First-principles data

r2SCAN+rVV10 run on CsTl(SeH)2 (space group I4/m, tetragonal) finished: electrons per atom (filled shells, Cs 5p) = 5.9, band centre from the valence band top (filled shells, Cs 5p) = -7.75 eV, electrons per atom (filled shells, Tl 6s) = 1.9, band centre from the valence band top (filled shells, Tl 6s) = -4.36 eV, electrons per atom (filled shells, Tl 6p) = 1.0, electrons per atom (filled shells, H 1s) = 0.6
DFT (r2SCAN) run on SrCu2GaAl2 (space group Cmcm, orthorhombic) finished: electrons per atom (filled shells, Al 3p) = 2.6, band centre from the Fermi level (filled shells, Al 3p) = -3.10 eV